First-principles data

Cu₂InGaS₄ (I4̄, tetragonal), [001]–[110] shear strain: +5.4% / GAM / calculated band gap E_g: 0.7 eV
Rb₂HgSe (Fm3̄m, cubic) / M06-SX / calculated band gap E_g: 2.7 eV